{"compound": "Rh₅Al₂Si", "space_group": "#55", "method": "r2SCAN", "minimum rhodium–silicon bond distance d_min [Å]": 2.36, "minimum rhodium–aluminum bond distance d_min [Å]": 2.50}
{"compound": "Fe3V5O16", "space_group": "P2", "method": "r2SCAN+U", "Bader partial charge averaged over Fe sites [e]": 1.97, "Bader partial charge averaged over V sites [e]": 2.32, "Bader partial charge averaged over O sites [e]": -1.10}
{"compound": "Pd₄Ag₃Al", "space_group": "#139", "method": "r2SCAN", "Pd-4d N(E_F) per eV per Pd atom": 0.17, "Ag-4d N(E_F) per eV per Ag atom": 0.063, "Al-3p N(E_F) per eV per Al atom": 0.35}
{"compound": "Zr₄C₃Sb", "space_group": "#194", "method": "r2SCAN", "average Bader volume of Zr [Å³]": 12.7, "average Bader volume of C [Å³]": 15.0, "average Bader volume of Sb [Å³]": 28.2}
{"compound": "Sr2Cu6As3", "space_group": "P-62m", "method": "r2SCAN", "R at λ = 450 nm [%]": 47, "R at λ = 550 nm [%]": 38, "R at λ = 633 nm [%]": 43, "R at λ = 650 nm [%]": 43}
{"compound": "La₃CuN", "space_group": "#127", "method": "r2SCAN+rVV10", "V/N [Å^3/atom]": 25}
{"compound": "CuAu₆Zn₃", "space_group": "#11", "method": "r2SCAN", "average Bader volume of Cu [Å³]": 11.4, "average Bader volume of Au [Å³]": 18.8, "average Bader volume of Zn [Å³]": 11.4}
{"compound": "Y6Al2CN", "space_group": "Fm-3m", "method": "r2SCAN", "minimum yttrium–nitrogen bond distance d_min [Å]": 2.41, "minimum yttrium–carbon bond distance d_min [Å]": 2.42, "minimum yttrium–aluminum bond distance d_min [Å]": 3.41}
{"compound": "Fe₆AlGe", "space_group": "#187", "method": "r2SCAN", "slope of ln(magnetic moment) vs. ln(volume)": 0.83, "bulk modulus B [GPa]": 140}
{"compound": "CsLiLaCl₅", "space_group": "#15", "method": "r2SCAN+rVV10 shifted to the HSE06 gap", "long-wavelength refractive index": 1.62, "high-frequency dielectric constant": 2.63, "real refractive index (589 nm)": 1.64, "optical anisotropy Δn in the long-wavelength limit": 0.029, "double refraction for 589 nm light": 0.031, "Abbe value": 44}
{"compound": "Ca₂CuIrN₂", "space_group": "#47", "method": "r2SCAN", "V/N [Å^3/atom]": 16}
{"compound": "La₂MgNi₄Si₃", "space_group": "#115", "method": "r2SCAN", "color coordinate L*": 75, "CIE a*": -2, "color parameter b*": 4, "C* (CIELAB color)": 4}
{"compound": "MgRh₂IrB", "space_group": "#123", "method": "r2SCAN", "average Bader volume of Mg [Å³]": 5.5, "average Bader volume of Rh [Å³]": 17.9, "average Bader volume of Ir [Å³]": 20.8, "average Bader volume of B [Å³]": 5.7}
{"compound": "Li4Y3USe8", "space_group": "R-3m", "method": "r2SCAN", "separation of the two highest valence bands in the VBM spin channel [eV]": 0.00}
{"compound": "K4(H6TeO6)(P4O12)·2H2O", "space_group": "C2/c", "method": "r2SCAN + spin-orbit coupling", "hole-band spin splitting [meV]": 0.00, "k-linear spin-splitting coefficient of the valence band [eV Å]": 0.00, "conduction-band spin splitting [meV]": 0.00, "spin-splitting strength α in the conduction band [eV Å]": 0.00}
{"compound": "Mg8Au2Al", "space_group": "Imm2", "method": "r2SCAN", "V/N [Å^3/atom]": 20}
{"compound": "Ca₂NiPd₂", "space_group": "#71", "method": "r2SCAN", "heat of formation [eV/atom]": -0.5}
{"compound": "Ba₅PtAs₂O", "space_group": "#36", "method": "r2SCAN+rVV10", "valence-band separation E_v1 − E_v2 [eV]": 0.02}
{"compound": "CaSc₂Zn₉", "space_group": "#166", "method": "r2SCAN", "imaginary dielectric function ε_2 (interband only) at 0.5 eV": 94, "imaginary dielectric function ε_2 (interband only) at 0.75 eV": 60, "imaginary dielectric function ε_2 (interband only) at 1 eV": 34, "imaginary dielectric function ε_2 (interband only) at 1.25 eV": 24, "imaginary dielectric function ε_2 (interband only) at 1.5 eV": 18, "imaginary dielectric function ε_2 (interband only) at 2 eV": 8.7}
{"compound": "C₁₄H₁₅NO₃", "space_group": "#4", "method": "r2SCAN", "r2SCAN gap without SOC [eV]": 4.06}
{"compound": "YbNiAl₂", "space_group": "#63", "method": "r2SCAN", "elastic constant C11 [GPa]": 158, "elastic constant C12 [GPa]": 54.2, "elastic constant C13 [GPa]": 66.9, "elastic constant C22 [GPa]": 95.3, "elastic constant C23 [GPa]": 45.7, "elastic constant C33 [GPa]": 149}
{"compound": "Rb₂Sn₂SbAs", "space_group": "#156", "method": "r2SCAN+rVV10", "V/N [Å^3/atom]": 36}
{"compound": "Sc₆Co₅Ir", "space_group": "#65", "method": "r2SCAN", "minimum scandium–cobalt bond distance d_min [Å]": 2.72, "minimum scandium–iridium bond distance d_min [Å]": 2.74}
{"compound": "Na₃Pb₂PaTe₆", "space_group": "#12", "method": "r2SCAN+rVV10", "per-atom electron population of the occupied Te(5s) states": 1.7, "Te 5s-band center vs. VBM (occupied states) [eV]": -10.23, "per-atom electron population of the occupied Te(5p) states": 4.6, "Te 5p-band center vs. VBM (occupied states) [eV]": -1.64}